Within r2SCAN meta-GGA, orthorhombic TlCa6Li2 in No. 69 is found to have a bulk modulus K of 21 GPa.
Within r2SCAN+rVV10, trigonal SnSb2Te3 in No. 156 is found to have a bulk modulus K of 36 GPa.
Within r2SCAN+rVV10, rhombohedral HoKSe2 in No. 166 is found to have a bulk modulus K of 43 GPa.
cubic ZnNi3C in No. 221 was studied in r2SCAN meta-GGA, where its bulk modulus K equals 214 GPa.
trigonal Ni2KS2 in No. 164 was studied in r2SCAN meta-GGA, where its bulk modulus K equals 63 GPa.
orthorhombic Ir2Ti in No. 65 was studied in r2SCAN meta-GGA, where its bulk modulus K equals 287 GPa.
Within DFT (PBEsol), orthorhombic Zr4YN6 in No. 63 is found to have a bulk modulus K of 219 GPa.
monoclinic RuRbS2 in No. 15 was studied in r2SCAN meta-GGA, where its bulk modulus K equals 27 GPa.
rhombohedral Ga2SrSb2 in No. 166 was studied in r2SCAN meta-GGA, where its bulk modulus K equals 46 GPa.
MgAlBO4 in Pnma was studied in r2SCAN meta-GGA, where its bulk modulus K equals 180 GPa.
monoclinic trilead bis(orthophosphate) in No. 15 was studied in r2SCAN meta-GGA, where its bulk modulus K equals 42 GPa. In experiments on Pb3(PO4)2 (trigonal high-pressure phase, R-3m), the bulk modulus is 43.93 GPa (298 K, fit to data at 1.8-6 GPa, extrapolated to zero pressure, compression).
tetragonal SnScO in No. 129 was studied in DFT (PBEsol), where its bulk modulus K equals 86 GPa.
monoclinic Ta2Sc2C3 in No. 12 was studied in r2SCAN meta-GGA, where its bulk modulus K equals 176 GPa.
Within r2SCAN meta-GGA, tetragonal Zr2Sb in No. 139 is found to have a bulk modulus K of 113 GPa.
monoclinic SnBaSb2 in No. 11 was studied in r2SCAN+rVV10, where its bulk modulus K equals 36 GPa.
Within r2SCAN meta-GGA, perovskite Mn4Cu3NdO12 in No. 204 is found to have a bulk modulus K of 227 GPa.